Calculated properties

Within r2SCAN+rVV10, tetragonal Na2HgSiS4 (I-4) is found to have a mercury electric field gradient (Vzz) of 8.33 ×10²¹ V/m², a ηQ(Hg) of 0.02, an abs(CQ) for Hg of 77.9 MHz and a highest-frequency Hg NQR line of 39.0 MHz.

orthorhombic EuHgSnS4 (Ama2) was studied in r2SCAN+rVV10, where its mercury electric field gradient (Vzz) equals -28.4 ×10²¹ V/m² and its ηQ(Hg) equals 0.68.

monoclinic Y3NiIr (C2/m) was studied in r2SCAN, where its iridium electric field gradient (Vzz) equals 18.4 ×10²¹ V/m² and its ηQ(Ir) equals 0.48.

Within r2SCAN, tetragonal Ag3Au4Ge (I4/mmm) is found to have a gold electric field gradient (Vzz) of -6.21 ×10²¹ V/m², a ηQ(Au) of 0.96, an abs(CQ) for Au of 82.2 MHz and a highest-frequency Au NQR line of 47.0 MHz.

Within r2SCAN, monoclinic Pd4Au2Bi3 (C2/m) is found to have a gold electric field gradient (Vzz) of 12.3 ×10²¹ V/m², a ηQ(Au) of 0.68, an abs(CQ) for Au of 163 MHz and a highest-frequency Au NQR line of 87.6 MHz.

triclinic KIrH2Cl8 (P-1) was studied in r2SCAN+rVV10, where its iridium electric field gradient (Vzz) equals 24.6 ×10²¹ V/m² and its ηQ(Ir) equals 0.77.

Within r2SCAN, tetragonal Hf4CoPt (I422) is found to have a hafnium electric field gradient (Vzz) of 19.0 ×10²¹ V/m², a ηQ(Hf) of 0.81, an abs(CQ) for Hf of 1546 MHz and a highest-frequency Hf NQR line of 308 MHz.

Within r2SCAN, tetragonal NiRh4Ir4 (I4/mmm) is found to have a nickel electric field gradient (Vzz) of 0.14 ×10²¹ V/m², an abs(CQ) for Ni of 0.545 MHz and a highest-frequency Ni NQR line of 0.273 MHz.

orthorhombic Y11Mg9Pt4 (Cmmm) was studied in r2SCAN, where its platinum electric field gradient (Vzz) equals 28.2 ×10²¹ V/m² and its ηQ(Pt) equals 0.42.

monoclinic RbCuHgCl4 (P2_1/m) was studied in r2SCAN+rVV10, where its mercury electric field gradient (Vzz) equals -32.9 ×10²¹ V/m², its ηQ(Hg) equals 0.04, its abs(CQ) for Hg equals 308 MHz and its highest-frequency Hg NQR line equals 154 MHz.

rhombohedral AuGaS2 (R-3m) was studied in r2SCAN, where its gold electric field gradient (Vzz) equals -48.2 ×10²¹ V/m², its ηQ(Au) equals 0.00, its abs(CQ) for Au equals 637 MHz and its highest-frequency Au NQR line equals 319 MHz.

rhombohedral Tl2Hg(SeO3)2 (R-3m) was studied in r2SCAN, where its thallium electric field gradient (Vzz) equals -0.022 ×10²¹ V/m², its mercury electric field gradient (Vzz) equals -5.76 ×10²¹ V/m², its ηQ(Hg) equals 0.00, its abs(CQ) for Hg equals 53.9 MHz and its highest-frequency Hg NQR line equals 27.0 MHz.

Within r2SCAN, orthorhombic Ba8RhPd2Pt (Cmmm) is found to have a platinum electric field gradient (Vzz) of -9.10 ×10²¹ V/m² and a ηQ(Pt) of 0.50.

tetragonal PdCuAu14 (P4/mmm) was studied in r2SCAN, where its palladium electric field gradient (Vzz) equals 0.00 ×10²¹ V/m².

Within r2SCAN+rVV10, monoclinic Hg2TeO4 (C2/c) is found to have a mercury electric field gradient (Vzz) of -60.3 ×10²¹ V/m², a ηQ(Hg) of 0.05, an abs(CQ) for Hg of 564 MHz and a highest-frequency Hg NQR line of 282 MHz.

Within r2SCAN, cubic InMo4S8 (F-43m) is found to have an indium electric field gradient (Vzz) of 1.89 ×10²¹ V/m², a ηQ(In) of 0.00, an abs(CQ) for In of 35.2 MHz, a highest-frequency In NQR line of 5.87 MHz, a molybdenum electric field gradient (Vzz) of 2.70 ×10²¹ V/m² and a ηQ(Mo) of 0.00.